Crystal; Case; Method; Remark; Result
reaction Ir(C2H4)2(Cp)* → Ir(C2H4)2* + (Cp)* on Ir(211) precovered with 1.6 (Cp) per nm²; supercell area of 1.82 nm²; harmonic transition-state theory on optB88-vdW//rev-vdW-DF2; "the same calculation in rev-vdW-DF2 missed its lab check on clean surfaces' barriers; the barrier may be too high, as the path starts above the reactants' lowest state; the saddle has no imaginary mode on a rigid slab; may be too fast, as any rise to the separated fragments isn't counted"; log10 of the reaction probability per collision from the gas (300 °C, if the layer doesn't block it) 0.0
a-SiO2 at a surface coverage of 4.1 OH/nm²; "reaction O-H* + O-La(OH)2* → (O)2La(OH)* + H2O (condensation; following O-H* + LaCp3 → O-La(C5H5)2* + CpH and then O-La(C5H5)2* + H2O → O-La(C5H5)(OH)* + CpH and then O-La(C5H5)(OH)* + H2O → O-La(OH)2* + CpH; the grafted La is bonded to two O and three OH of the surface), cell area 1.45 nm²"; RPBE//r2SCAN+rVV10; "not checked against measurements; one patch of a glass that a learned potential made; other bonds change too"; desorption energy of the gaseous product 0.60 eV